- MoTeS/PtTeS bilayer: r²SCAN+rVV10 with HSE06 band edges conduction-band offset (MoTeS minus PtTeS) 0.432 eV
- P21/c SrNb2O6(010) on P42/mnm MgF2(100), fit 2: r²SCAN+rVV10 with HSE06 band edges valence-band offset (SrNb2O6 minus MgF2) 2.65 eV, conduction-band offset (SrNb2O6 minus MgF2) -2.47 eV
- palladium monotelluride (0001) (P63/mmc) covered by titanium diselenide (0001) (P-3m1), coincidence cell 2: r²SCAN+rVV10 shortest interfacial contact distance 3.32 Å
- Cr2O3 [R-3c]: r²SCAN ΔHf -2.4 eV/atom; vs experiment: formation enthalpy -1128.4 kJ/mol (hexagonal, 298 K)
- thorium dioxide (111) (Fm-3m) covered by calcium orthostannate (010) (Pbam): r²SCAN+rVV10 interfacial work of separation 1.64 J m-2, shortest interfacial contact distance 2.06 Å, interfacial dipole shift 0.973 eV
- P4/nmm LaOCl(001) on I-42d CuInSe2(101): r²SCAN+rVV10 interfacial work of separation 0.162 J m-2, shortest interfacial contact distance 3.27 Å, interfacial dipole shift -0.0772 eV
- ruthenium (0001) on a tantalum pentoxide (111) substrate: r²SCAN+rVV10 with HSE06 band edges electron injection barrier 1.09 eV
- Al0.4375Ga0.5625As0.3125P0.6875/AlAs1−xPx (x = 0.6875) (substrate: AlAs0.3125P0.6875(001)): HSE06+SOC conduction-band offset (AlAs0.3125P0.6875 minus Al0.4375Ga0.5625As0.3125P0.6875) -0.299 eV, valence-band offset (Al0.4375Ga0.5625As0.3125P0.6875 minus AlAs0.3125P0.6875) 0.331 eV, calculated band gap of Al0.4375Ga0.5625As0.3125P0.6875 2.06 eV, calculated band gap of AlAs0.3125P0.6875 2.09 eV
- ZrCoBi (110) (F-43m) contacted by dinickel silicide (001) (Pnma): r²SCAN+rVV10 with HSE06 band edges (remark: this method failed a lab check: a barrier's change between two metals on one substrate) electron injection barrier 0.560 eV, hole injection barrier 0.735 eV
- Ca4P2O (001) (I4/mmm) covered by Pm (0001) (P63/mmc): r²SCAN+rVV10 shortest interfacial contact distance 2.90 Å, interfacial dipole shift 1.10 eV
- I4/mmm Bi2O2Se(103) on Cmce Bi2TeO6(111): r²SCAN+rVV10 interfacial work of separation 0.894 J m-2, shortest interfacial contact distance 2.21 Å, interfacial dipole shift 0.0517 eV
- tungsten trioxide (001) (P4/nmm) contacted by CoPt (001) (P4/mmm): r²SCAN+rVV10 with HSE06 band edges (remark: this method failed a lab check: a barrier's change between two metals on one substrate) electron injection barrier -0.973 eV, hole injection barrier 2.64 eV
- HfSSe on ZrSe2: r²SCAN+rVV10 interfacial binding energy (Eb) 13.9 meV/Å^2, vdW gap width 3.41 Å, dipole-induced potential step at the interface -0.0267 eV
- cesium lead chloride (100) (Pm-3m) on argon (100) (Fm-3m): r²SCAN+rVV10 with HSE06 band edges valence-band offset (CsPbCl3 minus Ar) 6.00 eV, conduction-band offset (CsPbCl3 minus Ar) -2.86 eV
- silica covered by LaPt: r²SCAN (remark: a learned potential made the glass) effective work function 3.02 eV, metal work function after separation from the dielectric 2.49 eV, work of separation with slabs frozen at the interface geometry 1.74 J m-2
- Pm-3m Pd3Sn(111) on P63/mmc WSe2(0001): r²SCAN+rVV10 with HSE06 band edges (remark: this method failed a lab check: a barrier's change between two metals on one substrate) electron injection barrier 0.524 eV, hole injection barrier 0.891 eV
- AlP/AlAs on GaAs0.5P0.5(110): HSE06+SOC conduction-band offset (AlAs minus AlP) 0.140 eV, valence-band offset (AlP minus AlAs) -0.612 eV, calculated band gap of AlP 2.17 eV, calculated band gap of AlAs 1.70 eV
- lithium cobalt oxide (0001) (R-3m) covered by platinum (111) (Fm-3m): r²SCAN+rVV10 (remark: this method failed a lab check: work of separation) interfacial work of separation 1.22 J m-2
- hafnium diselenide/hafnium disulfide bilayer: r²SCAN+rVV10 with HSE06 band edges (remark: this method failed a lab check: barrier for holes) valence-band offset (HfS2 minus HfSe2) -0.997 eV
- Mg(0001) on ZrC(110) (rock salt structure): r²SCAN+rVV10 interfacial spacing d 2.14 Å
- boron phosphide (110) (F-43m) covered by aluminum phosphide (110) (F-43m): r²SCAN+rVV10 interfacial work of separation 1.83 J m-2, shortest interfacial contact distance 1.96 Å, interfacial dipole shift -0.872 eV
- MoSe2 on WSTe: r²SCAN+rVV10 interfacial binding energy (Eb) 18.1 meV/Å^2, vdW gap width 3.74 Å, dipole-induced potential step at the interface 0.125 eV
- NaScO2 (10-14) (R-3m) on tin dioxide (100) (P42/mnm), coincidence cell 2: r²SCAN+rVV10 with HSE06 band edges valence-band offset (NaScO2 minus SnO2) 1.16 eV, conduction-band offset (NaScO2 minus SnO2) 4.10 eV
- phosphorene/indium monoselenide bilayer: r²SCAN+rVV10 with HSE06 band edges conduction-band offset (phosphorene minus InSe) 0.242 eV